DFT results

optB88-vdW//r2SCAN+rVV10 run on amorphous SiO2 with 4.1 OH per nm², reaction O-H* + Cu(dmap)2 → O-Cu(dmap)* + Hdmap (Cu(dmap)2 = bis(1-dimethylamino-2-propoxo)copper) at a full inhibitor layer of (dimethylamino)trimethylsilane (bound by SiMe3(NMe2) + H* → SiC3H9* + C2H7N; 2.8 per nm²), less one molecule per cell,, 1.45 nm² cell (remark: not checked against measurements; an unconfirmed saddle; one patch of a glass that a learned potential made; the slab has a lower form) finished: TS energy relative to separated reactants = -0.46 eV, ΔE‡ (from the adsorbed state) = 0.97 eV
transition-state theory on optB88-vdW//r2SCAN+rVV10 run on TiN(100) (clean surface), reaction [C2H5S]* + Mo(CO)6 → [C2H5S]Mo(CO)5* + CO at a full inhibitor layer of ethanethiol (bound by EtSH → C2H5S* + ½ H2; 5.0 per nm²), in-plane cell area 1.78 nm², pressure of the gas 10 Pa (remark: not checked against measurements; an unconfirmed saddle; its electronic state is in doubt; other bonds change too; with estimated vibrations) finished: log10 of the net turnover frequency in s⁻¹ at 150 °C, neglecting competing reactions = -14.4, log10 of the net turnover frequency in s⁻¹ at 250 °C, neglecting competing reactions = -12.0, log10 of the net turnover frequency in s⁻¹ at 350 °C, neglecting competing reactions = -10.4
transition-state theory on ωB97M-V//r2SCAN+rVV10 run on amorphous HfO2 with 6.7 OH per nm², reaction HfCl4 → HfCl3* + Cl* at a full inhibitor layer of HCOOH (bound by HCOOH + OH* → CHO2* + H2O; 6.7 per nm²), 1.19 nm² cell, gas at 10 Pa (remark: not checked against measurements; from a constrained structure, not a true saddle; one patch of a glass that a learned potential made; other bonds change too; the product can fall back, so it assumes a further step that takes 1 s; with estimated vibrations) finished: log10 of the net turnover frequency in s⁻¹ at 150 °C, neglecting competing reactions = -12.6, log10 of the net turnover frequency in s⁻¹ at 250 °C, neglecting competing reactions = -12.4, log10 of the net turnover frequency in s⁻¹ at 350 °C, neglecting competing reactions = -12.5
transition-state theory on rev-vdW-DF2//r2SCAN+rVV10 run on bare Ru(0001), reaction imidazole → N2C3H3* + H* (by N-H scission), 1.01 nm² cell, gas at 10 Pa (remark: this method missed its lab check on sticking probabilities; assumes that the H is carried off; with estimated vibrations) finished: log10 of the net turnover frequency in s⁻¹ at 150 °C, neglecting competing reactions = 4.5, log10 of the net turnover frequency in s⁻¹ at 250 °C, neglecting competing reactions = 4.4, log10 of the net turnover frequency in s⁻¹ at 350 °C, neglecting competing reactions = 4.4, log10 of the net turnover frequency in s⁻¹ at 450 °C, neglecting competing reactions = 4.4
r2SCAN+rVV10 run on Cu(100), with half a layer of Cl in fourfold hollows (c(2×2)), MoO2Cl2 adsorbed, 1.01 nm² cell (remark: not checked against measurements) finished: adsorption energy of the intact molecule, negative when bound = -0.43 eV
transition-state theory on optB88-vdW//r2SCAN+rVV10 run on clean W(110) surface, reaction HfCl4 → HfCl3* + Cl* at a full inhibitor layer of butylsilane (bound by SiH3(nBu) → SiC4H11* + ½ H2; 4.7 per nm²), in-plane cell area 1.48 nm², pressure of the gas 10 Pa (remark: not checked against measurements; from a constrained structure, not a true saddle; other bonds change too; the top may be a constrained point on the way into the layer; with estimated vibrations) finished: Arrhenius activation energy of the surface reaction starting from the adsorbed state at 250 °C = 1.52 eV, log10 of the forward rate constant from the adsorbed state (s⁻¹) at 250 °C = -3.0, common logarithm of the rate coefficient for the reverse process (per second) at 250 °C = 7.3, log10 of the site-normalised forward rate (s⁻¹) at 250 °C, reverse step neglected = -11.7